| formula | symmetry | system | method | remark | result |
|---|---|---|---|---|---|
| beta-trisilicon tetranitride | - | Hf_Si–O_N complex, charge -3, on the N site with 3 Si at 1.73 to 1.74 Å, atom: Hf with 1 O at 1.99 Å and 3 N at 2.08 to 2.22 Å, part of the defect | DFT-r2SCAN | - | QTAIM atomic charge of Hf in the ground state 2.18 e |
| a-GaZnO (Ga:Zn = 5:1) | - | Ga atom (neighbours O at 1.85, 1.87, 1.92, 1.96 and 2.07 Å; nearest metal Ga at 2.89 Å), defect-free, melt-quenched sample 6 | r2SCAN ΔSCF | not checked against measurements; a learned potential made the glass | Ga 2p binding energy relative to the average for gallium in the defect-free film -0.36 eV |
| (2×1) dimer reconstruction of silicon (100) bearing one chemisorbed hydrogen atom on each dimer atom | - | reaction Si-H* + Ta(NtBu)(NEt2)3 → Si-Ta(NtBu)(NEt2)2* + HNEt2 (ligand exchange on a hydrogen-ended surface), lateral cell size 1.18 nm² | HSE06-D3(BJ)//r2SCAN+rVV10 with a ωB97M-V cluster correction | not checked against measurements | reaction energy with reactants and products at infinite separation -0.14 eV |
| low-cristobalite SiO2(101) carrying 4.9 single (Q³) SiOH groups per 100 Å² | - | reaction O-AlMe(OiPr)* + NH3 → O-AlMe(NH2)* + iPrOH (co-reactant's ligand exchange; following O-H* + AlMe2(OiPr) → O-AlMe(OiPr)* + CH4; the grafted Al is bonded to one O and one OH of the surface), lateral cell size 1.63 nm² | transition-state theory on HSE06-D3(BJ)//r2SCAN+rVV10 with a ωB97M-V cluster correction | r2SCAN+rVV10 missed its lab check on barriers | log10(k_f/s⁻¹) at 300 °C starting from the adsorbed pre-reaction complex 6.4; log10(k_f/s⁻¹) at 400 °C starting from the adsorbed pre-reaction complex 7.2 |
| ordered GeSe0.75S0.25 | P-1 | Cr_Ge center, ordered alloy, Wyckoff position 2i with 1 S and 2 Se neighbors at an average distance of 2.53 Å | r2SCAN+rVV10 with HSE06 band edges | this method missed its lab check on levels | ZPL position for hole capture by a center of charge -1 1.14 eV; Franck-Condon shift d_FC for capture of a hole by a center of charge -1 0.22 eV; ⟨ħω⟩ (h⁺ capture, initial q = -1) 19 meV; lower-bound estimate of the Huang–Rhys parameter S for hole trapping in charge state -1 11.9; classical barrier for nonradiative hole capture in charge state -1 0.96 eV; 300 K emission peak width (FWHM) for capture of a VBM hole by the -1 charge state 0.26 eV |
| V_O with added N near the a-Al2O3/a-InGaZnO4 interface | - | z = 2.4 Å into amorphous InGaZnO4, with z = 0 at interface 1 | TASK | one site in one model; includes a wider rearrangement of the stack; the same calculation in HSE06 missed its lab check | (+5/-1) charge transition level above the a-InGaZnO4 VBM 1.13 eV |
| amorphous In-Zn oxide (In:Zn = 1:5) | - | O atom (bonded to 1 In and 3 Zn; 3.00 Å from the defect) at interstitial H (charge +1; as a hydroxyl; nearest metals Zn at 2.2 Å, Zn at 2.3 Å, Zn at 2.4 Å, Zn at 2.5 Å and Zn at 2.6 Å) | DFT-r2SCAN | such values missed their lab check; a learned potential made the glass | ¹⁷O quadrupolar coupling constant C_Q -3.56 MHz; quadrupolar asymmetry parameter η_Q 0.30 |
| hydroxylated hexagonal La2O3(0001), with 10.0 OH per nm² | - | reaction O-H* + WF6 → O-WF5* + HF (first ligand exchange), 1.20 nm² cell | ωB97M-V//r2SCAN+rVV10 | not checked against measurements; a more strongly bound state lies off this path; other bonds change too | energy of adsorption before reaction, with negative values for bound states -3.22 eV |
| single gold adatom at an A-type step, with its square microfacet, on Mg(0001) | - | - | transition-state theory on r2SCAN+rVV10 | this method missed its lab check on barriers; the adatom is metastable, as it's lower once it enters or rearranges the surface | interlayer mass-transport rate per path, hopping mechanism, downward, at 25 °C 5.1e+06 s⁻¹; interlayer mass-transport rate per path, hopping mechanism, downward, at 100 °C 6.5e+07 s⁻¹; interlayer mass-transport rate per path, hopping mechanism, downward, at 250 °C 1.2e+09 s⁻¹; interlayer mass-transport rate per path, hopping mechanism, downward, at 400 °C 5.9e+09 s⁻¹ |
| Ruddlesden–Popper (RP) compound Ca5Zr4O13 | - | fully relaxed, space group Cmc2_1, axes of the ideal Ruddlesden-Popper cell with a ≤ b | r2SCAN+rVV10 | this method missed its lab check | wavenumber of the soft transverse optical phonon polarised along a 273 cm⁻¹; soft TO mode frequency for E ∥ b 273 cm⁻¹; soft TO mode frequency for E ∥ c 102 cm⁻¹; soft-mode dielectric strength normalised to the sum over all polar phonons (E ∥ a) 0.19; fraction of the b-axis ionic permittivity due to the soft mode 0.19; relative weight of the soft mode in the phonon part of the permittivity (E ∥ c) 0.26 |
| amorphous phase of In-Ga-Zn-O with 2:1:1 cation stoichiometry | - | O atom (bonded to 2 In and 1 Zn; to 2 In and 2 Zn without the defect; 3.57 Å from the defect) at an O vacancy with one H 2.6 Å away (charge -1; as H on metal; the missing O was bonded to 2 In and 2 Zn; the metals nearest to the vacant site are Zn at 1.6 Å, In at 1.9 Å, In at 2.1 Å, Zn at 2.5 Å and Zn at 3.5 Å) | DFT-r2SCAN | such values missed their lab check; a learned potential made the glass; metals trap two of the electrons, and in HSE06 such forms are almost never as stable as charge +1; the sign means little, as η is near 1 | ¹⁷O quadrupolar coupling constant C_Q -5.35 MHz; quadrupolar asymmetry parameter η_Q 0.91 |
| extra Rh atom in organosilicate glass (SiCOH) with one methyl group to three Si | - | charge state +2, E_F at midgap, averaged over the lowest-energy site of each cell | DFT-r2SCAN | not checked against measurements; the glass is a bond-switching model | solution energy relative to bulk Rh 6.52 eV; E_sol (ref. free Rh atom) 1.11 eV |
| amorphous Al2O3 surface with an F coverage of 7.2 nm⁻² | - | ligand transfer F* + SiBr4 → Br* + SiFBr3, which hands Br to a top Al atom (originally bonded to 2 O and 2 F), A = 1.11 nm² per surface cell | ωB97M-V//r2SCAN+rVV10 | r2SCAN+rVV10 missed its lab check on barriers; one patch of a glass that a learned potential made; the surface is metastable, as it has a lower form | activation barrier relative to the adsorbed state 0.76 eV; transition-state energy relative to the separated reactants 0.05 eV; reverse activation barrier relative to the adsorbed products 0.78 eV; overall energy barrier, desorption included (largest energy rise from any state to any later state) 0.76 eV |
| cassiterite (tin(IV) oxide) | - | Tc_Sn center, lowest formation energy configuration for each q | DFT-HSE06 | not checked against measurements | relaxation volume in charge state 0 -2.9 Å3 |
| Ce impurity replacing Hf at the 180° DW on (010) in the polar o-phase (Pca2_1) of Hf0.5Zr0.5O2 | - | tetragonal pattern unchanged across the wall, polar layers unshifted, cations ordered in alternating planes ⊥ c, charge q = 0, defect position (0, 0, 0) in nonpolar parent-cell coordinates, wall area 53 Å²/defect | r2SCAN on r2SCAN+rVV10 geometries | not checked against measurements; the wall slides freely from some places | E_b to the domain wall (positive if attractive) 0.226 eV |
| BN (boron nitride) | F-43m | Ni_B center, total magnetic moment 3 μB for q = 0 and 2 μB for q = -1 | DFT-r2SCAN | - | ΔQ in the one-dimensional configuration coordinate diagram (0/-1) 0.75 amu^½ Å; ΔR_max between charge states 0 and -1 0.08 Å |